{"formula": "orthorhombic K2HgBr4", "sg": "#55", "xc": "r2SCAN+rVV10", "EFG Vzz (Hg) [×10²¹ V/m²]": -28.9, "EFG asymmetry parameter η at the Hg site": 0.24}